{"compound": "dissociation of adsorbed RhF6 into adsorbed RhF5 and F on CO-precovered Rh(111) (7.9 CO per nm²)", "system": "1.01 nm² of surface per periodic cell", "method": "RPBE//rev-vdW-DF2", "activation barrier from the adsorbed reactant [eV]": 0.78}